Simulation summary

| crystal | system | theory | remark | energy relative to the wurtzite phase [meV per formula unit] |
|---|---|---|---|---|
| La-doped rocksalt AlN with 4.17% of the cation sites substituted | zero pressure, one Al₄₆La₂N₄₈ SQS | r²SCAN | the same calculation in r2SCAN+rVV10 missed its lab check | 469.9 |
| rock salt Al0.67Sc0.33N with B on 8.33% of the cation sites | stress-free, one quasi-random Al28Sc16B4N48 cell | GGA-PBEsol | the same calculation in r2SCAN+rVV10 missed its lab check | 95.4 |